Calculated properties

Formula; Space group; Theory; Remark; Onset of direct absorption at 1 per μm [eV]; Calculated onset above band gap [eV]; Onset of direct absorption at 10 per μm [eV]; Direct absorption at 589 nm [per μm]; Efficiency of an ideal solar cell 0.5 μm thick by direct absorption [%]
orthorhombic sodium perchlorate; Cmcm; r2SCAN shifted to the HSE06 gap; -; 9.14; 1.25; 9.32; 0.00; 0.0
Ca2MgMnSe4; P2/m; r2SCAN shifted to the HSE06 gap; -; 3.48; 0.62; 4.27; 0.00; 2.0
C9H6FNO3S; P-1; r2SCAN+rVV10 shifted to the HSE06 gap; -; 4.13; 0.13; 4.34; 0.00; 0.0
C10H4F4O2; P-1; r2SCAN+rVV10 shifted to the HSE06 gap; -; 5.36; 0.25; 5.64; 0.00; 0.0
C28H38Cl2Cu2N2P2PtS2; P-1; r2SCAN+rVV10 shifted to the HSE06 gap; -; 3.44; 0.10; 3.44; 0.00; 1.5
KPbPuCl6; P42nm; r2SCAN+rVV10 shifted to the HSE06 gap; -; 3.81; 0.29; 5.70; 0.00; 0.2
Ca3Tm2UN6; C2/m; r2SCAN shifted to the HSE06 gap; 4f levels left out; 2.86; 0.06; 3.04; 0.00; 6.0
ZnVO3; Cmcm; r2SCAN+U shifted to the HSE06 gap; -; 4.14; 0.25; 4.30; 0.00; 0.0
CrP2O6; C2/c; r2SCAN+U shifted to the HSE06 gap; -; 3.65; 0.32; 3.75; 0.00; 0.5
KLi3Fe(C2O4)3; C2/c; r2SCAN+U shifted to the HSE06 gap; -; 4.19; 1.42; 5.71; 0.00; 1.7
K8OI3Br3; R-3m; r2SCAN+rVV10 shifted to the HSE06 gap; -; 4.16; 0.95; 6.09; 0.00; 1.3
Na2TlMnF8; C2/m; r2SCAN+U shifted to the HSE06 gap; -; 5.93; 2.23; 6.22; 0.00; 0.1
Ag3PoF7; Cm; r2SCAN shifted to the HSE06 gap; -; 4.00; 0.05; 4.43; 0.00; 0.0
CoRh2GeO6; R3; r2SCAN+U shifted to the HSE06 gap; -; 3.16; 0.15; 3.30; 0.00; 3.0
KVO(SO4)2; P212121; r2SCAN shifted to the HSE06 gap; -; 3.23; 0.01; 3.66; 0.00; 2.6
Hf3ZrO8; P-1; r2SCAN shifted to the HSE06 gap; -; 5.60; 0.08; 6.33; 0.00; 0.0
C17H18O3S; P-1; r2SCAN+rVV10 shifted to the HSE06 gap; -; 4.53; 0.02; 4.82; 0.00; 0.0
Ba3Sc2(PO4)4; P21/c; r2SCAN shifted to the HSE06 gap; -; 6.88; 0.07; 7.03; 0.00; 0.0
Rb4YbI6; R-3c; r2SCAN+rVV10 shifted to the HSE06 gap; -; 3.65; 0.51; 7.15; 0.00; 1.2
Rb3ZnH5; I4/mcm; r2SCAN shifted to the HSE06 gap; -; 4.40; 0.08; 5.40; 0.00; 0.0
NaW2O5(AsO4); P212121; r2SCAN shifted to the HSE06 gap; -; 3.88; 0.63; 4.24; 0.00; 0.8
RbPaOCl4; C2/m; r2SCAN+rVV10 shifted to the HSE06 gap; -; 4.70; 0.20; 4.94; 0.00; 0.0
CsLaSiSe4; P21; r2SCAN+rVV10 shifted to the HSE06 gap; -; 3.36; 0.22; 3.61; 0.00; 1.9
ferric sulfate; P21/c; r2SCAN+U shifted to the HSE06 gap; -; 3.71; 0.04; 3.84; 0.00; 0.5